First-principles data

Nb9Ni4Ge (space group I4/mcm) by DFT (r2SCAN) → avg. Bader charge (Nb) 0.54 e, avg. Bader charge (Ni) -0.94 e, avg. Bader charge (Ge) -1.08 e
Ca2CoCuN (space group P4/mmm) by DFT (r2SCAN) → avg. Bader charge (Ca) 1.35 e, avg. Bader charge (Co) 0.01 e, avg. Bader charge (Cu) -1.13 e, avg. Bader charge (N) -1.57 e
Pt5Sn (space group C2/m) by DFT (r2SCAN) → avg. Bader charge (Pt) -0.25 e, avg. Bader charge (Sn) 1.26 e
Ca5PtAg2 (space group Pbam) by DFT (r2SCAN) → avg. Bader charge (Ca) 1.29 e, avg. Bader charge (Pt) -2.57 e, avg. Bader charge (Ag) -1.93 e